BaAgSbSe3 (P21/m) / GGA-PBEsol / computed electronic band gap: 0.67 eV
InAl4As4Bi (R3m) / r²SCAN (remark: without LO-TO splitting) / highest optical phonon frequency at Γ: 374 cm-1
YTiN2 (R-3m), on the lattice of YHfN2 / DFT-LDA / electronic DOS in a window of about ±0.2 eV centered on the Fermi energy: 0.366 states/eV per atom / average electron speed at the Fermi level: 5.267 10⁵ m/s
calcium molybdenum boride CaMoB4 (P6/mmm) / SevenNet-0 (machine-learned potential) / atomic volume: 10.2 Å³/atom
PbSi3CGe3 (Amm2), on the lattice of SnSi3CGe3 / PET-OMAD-S (machine-learned potential) (remark: without LO-TO splitting) / highest optical phonon frequency at Γ: 650 cm-1
rubidium potassium rhenium oxide RbK2ReO4 (I-4), under 15 GPa pressure / WC / atomic volume: 14.7 Å³/atom
LiRuF6 (P312), -1.2% biaxial strain in the (0001) plane / SevenNet-l3i5+D3(BJ) (machine-learned potential) (remark: without LO-TO splitting) / highest optical phonon frequency at Γ: 623 cm-1
lithium iron zirconium oxide LiFeZr2O6 (R3) / HSE / total magnetic moment per atom: 0.50 Bohr magnetons per atom
HgHBr (P1) / GGA-PBEsol / atomic volume: 27.5 Å³/atom
Bi4PdRh intermetallic (P2/m) / PET-MAD-S 1.6 (machine-learned potential) / frequency of the highest optical mode at Γ in the computed cell: 118.5 cm-1
Ti2TaW3 intermetallic (P3m1) / r2SCAN+D3(BJ)+SOC / atomic volume: 16.1 Å³/atom
Hg4Zn2S3Se3 (P3m1) / DFT-LDA / atomic volume: 24.2 Å³/atom
GeHgSe2 (R3m) / DFT-LDA / computed electronic band gap: 0.00 eV
BaRh3Al2 intermetallic (P6/mmm) / GGA-PBEsol (remark: without LO-TO splitting) / highest optical phonon frequency at Γ: 376 cm-1
scandium rhodium nickel boride ScRh2NiB (P4/mmm) / r²SCAN / atomic volume: 13.0 Å³/atom
Tl3TeBr (C2/m), (100) in-plane biaxial strain of -3% / SevenNet-l3i5 (machine-learned potential) / lowest zone-center optical phonon frequency (negative if imaginary): 14.67 cm-1